First-principles data

Crystal; Space group; Method; Remark; Result
V3(PO4)2; Cmce; HSE06; the magnetic order is undecided; magnetization M 0.00 Bohr magnetons per atom
Dy2Mg2NiCuBi4(10-116) surface; R3m; r²SCAN; on the first side of (1 0 −1 16), next to Dy and Ni; r2SCAN dissociative adsorption energy of H2 (adjacent fragments) -0.72 eV
Ta3MoNi2; Fmm2; r²SCAN; -; "G 114 GPa; E 295 GPa"
Pt9Ge2As6; Fm-3m; r2SCAN+rVV10; -; heat of formation -0.28 eV per atom
MgBe4Se2S3; C2; r2SCAN+rVV10; -; magnetization M 0.00 Bohr magnetons per atom
Ag2CuTaTe4; P-42m; r²SCAN; -; heat of formation -0.30 eV per atom
SmNi4In; F-43m; r²SCAN; -; "G 53 GPa; E 142 GPa"
Ni38TeO40; Cm; r2SCAN+U; -; bulk modulus B_0 201 GPa